formula; case; theory; remark; per-cell infrared absorption intensity for light polarized normal to the surface [km/mol]
α-cristobalite SiO2(101) slab bearing 4.9 single silanols (≡Si-OH) per square nanometer of surface; band of the O-H stretch of weakly hydrogen-bonded OH bonded to Si (2 modes per cell) at the reacting site after the step O-MoCl4* + SiH4 → O-MoHCl3* + SiH3Cl (earlier: MoCl5 binds at O-H and loses Cl as HCl), supercell cross-section 1.6 nm²; r2SCAN+rVV10; "not checked against measurements; noisy force constants; the product may have lower forms"; 180